First-principles data

PBEsol run on NbHfCN [P3m1, #156] finished: D(E) averaged from about 0.4 eV below to about 0.4 eV above E_F = 0.330 states/eV per atom
r2SCAN+D3(BJ)-ATM+SOC run on Ta₃ZrC₄ [I4/mmm, #139] finished: D(E) averaged from about 0.4 eV below to about 0.4 eV above E_F = 0.288 states/eV per atom
r2SCAN run on Ni₁₂Pt₃Fe [Fmmm, #69], Co at the Ni position (Co_Ni) (next to 8 Ni and 4 Pt), 1 in 24 finished: D(E) averaged from about 0.4 eV below to about 0.4 eV above E_F = 0.935 states/eV per atom, spin polarization around the Fermi energy = -67.64 %, net μ_spin per cell = 28.5 μB, highest spin magnetic moment among all atomic sites = 3.260 μB
r2SCAN run on In₃Zn₄Sr₂Ge [C222, #21], Ga at the Zn position (Ga_Zn) (site 2 of 3), 1 in 12 finished: D(E) averaged from about 0.4 eV below to about 0.4 eV above E_F = 0.320 states/eV per atom
HISS run on Ag₂Pd₅La [C2/m, #12], Au at the Pd position (Au_Pd) (next to 4 Ag, 2 La and 6 Pd), 1 in 20 (remark: doubtful: the average over energy may be far from the value at the Fermi level itself, and can even change the other way) finished: D(E) averaged from about 0.4 eV below to about 0.4 eV above E_F = 0.161 states/eV per atom
r2SCAN+rVV10 run on RhIr₂Cr [I4̄m2, #119], neutral vacant Ir site (Va_Ir) (site 1 of 2), 32-atom cell finished: D(E) averaged from about 0.4 eV below to about 0.4 eV above E_F = 0.947 states/eV per atom, spin polarization around the Fermi energy = 16.03 %, highest spin magnetic moment among all atomic sites = 2.778 μB
OFR2 run on TiNiGe [P4/nmm], Ta substituting for Ti, 1 in 8 finished: D(E) averaged from about 0.4 eV below to about 0.4 eV above E_F = 0.575 states/eV per atom
PBEsol run on ZrSc₅P₆ [C2/m, #12], neutral antisite Zr on the Sc sublattice (Zr_Sc) (site 2 of 3), 36-atom cell finished: D(E) averaged from about 0.4 eV below to about 0.4 eV above E_F = 0.239 states/eV per atom
r2SCAN run on BiSc₅Te₄ [C2/m, #12], S at the Te position (S_Te) (site 1 of 2), 1 in 12 finished: D(E) averaged from about 0.4 eV below to about 0.4 eV above E_F = 0.575 states/eV per atom
r2SCAN+rVV10 run on InPd₂O₄ [C2/c, #15] finished: D(E) averaged from about 0.4 eV below to about 0.4 eV above E_F = 0.309 states/eV per atom
r2SCAN run on GaZnCuY₃Mg₃ [P3, #143], neutral Ga self-interstitial (Gaᵢ), 27-atom cell finished: D(E) averaged from about 0.4 eV below to about 0.4 eV above E_F = 0.556 states/eV per atom
AM05 run on Mg6Ag2Ga [P-3m1], neutral Mg vacancy (next to 3 Ag, 1 Ga and 10 Mg), 36-atom cell finished: D(E) averaged from about 0.4 eV below to about 0.4 eV above E_F = 0.315 states/eV per atom
r2SCAN run on CuY₂Mg₂ [C2/c, #15], neutral vacant Mg site (Va_Mg), 30-atom cell finished: D(E) averaged from about 0.4 eV below to about 0.4 eV above E_F = 0.821 states/eV per atom
BEEF-vdW run on Al₅FeMn₄ [P4/mmm, #123], neutral vacant Al site (Va_Al) (site 1 of 3), 40-atom cell finished: D(E) averaged from about 0.4 eV below to about 0.4 eV above E_F = 0.815 states/eV per atom, spin polarization around the Fermi energy = -39.07 %, highest spin magnetic moment among all atomic sites = 2.518 μB
HSEsol run on Al₇Cu₂Y₂Ca [C2/m, #12] finished: D(E) averaged from about 0.4 eV below to about 0.4 eV above E_F = 0.324 states/eV per atom
r2SCAN run on Pd2AgSe4 [Fd-3m], neutral Ag-on-Pd antisite, 56-atom cell finished: D(E) averaged from about 0.4 eV below to about 0.4 eV above E_F = 0.487 states/eV per atom
r2SCAN run on Rh₆ScAs₄ [P6̄m2, #187], Si at the As position (Si_As) (9-fold site), 1 in 12 finished: D(E) averaged from about 0.4 eV below to about 0.4 eV above E_F = 0.506 states/eV per atom
vdW-DF-cx run on Ga₂CuNiIr₂Ti₂ [P4̄m2, #115], neutral antisite Ir on the Cu sublattice (Ir_Cu), 32-atom cell finished: D(E) averaged from about 0.4 eV below to about 0.4 eV above E_F = 0.615 states/eV per atom
PBEsol run on manganese(II) nitride (Mn₃N₂) [P4/mmm, #123], Zn at the Mn position (Zn_Mn) (5-fold site), 1 in 24 finished: D(E) averaged from about 0.4 eV below to about 0.4 eV above E_F = 0.615 states/eV per atom, spin polarization around the Fermi energy = 3.86 %, net μ_spin per cell = 2.812 μB, highest spin magnetic moment among all atomic sites = 2.661 μB
HISS run on Zn₂Ni₄La [I4/mmm, #139], neutral vacant La site (Va_La), 28-atom cell finished: D(E) averaged from about 0.4 eV below to about 0.4 eV above E_F = 0.381 states/eV per atom
BEEF-vdW run on Ni₂Rh₃ [I4/mmm, #139], Ag at the Rh position (Ag_Rh) (next to 4 Ni and 8 Rh), 1 in 15 finished: D(E) averaged from about 0.4 eV below to about 0.4 eV above E_F = 1.717 states/eV per atom
HSE06 run on AlCu₂Pt₂ [R3̄m, #166], neutral antisite Cu on the Al sublattice (Cu_Al), 35-atom cell finished: D(E) averaged from about 0.4 eV below to about 0.4 eV above E_F = 0.396 states/eV per atom
r2SCAN run on CaMgLaAg [P4mm], neutral La vacancy, 32-atom cell finished: D(E) averaged from about 0.4 eV below to about 0.4 eV above E_F = 0.797 states/eV per atom
rev-vdW-DF2 run on RhLaSi₃ [I4mm, #107] finished: D(E) averaged from about 0.4 eV below to about 0.4 eV above E_F = 0.336 states/eV per atom